{"formula": "La2CoCuGe4", "sg": "Amm2", "xc": "r²SCAN", "plasma frequency [eV]": 2.42, "root-mean-square Fermi velocity [×10⁵ m/s]": 3.22, "ρ0 × λ [×10⁻¹⁶ Ω m²]": 29.6, "minimum plasma frequency [eV]": 1.78, "highest plasma frequency ωp in any direction [eV]": 2.90, "resistivity scaling figure of merit ρλ for the best axis [×10⁻¹⁶ Ω m²]": 22.8}
{"formula": "Ca3PdAu2Sn3", "sg": "P-62m", "xc": "r²SCAN", "interband imaginary permittivity ε″ at 0.5 eV": 21, "interband imaginary permittivity ε″ at 0.75 eV": 27, "interband imaginary permittivity ε″ at 1 eV": 30, "interband imaginary permittivity ε″ at 1.25 eV": 19, "interband imaginary permittivity ε″ at 1.5 eV": 29, "interband imaginary permittivity ε″ at 2 eV": 19}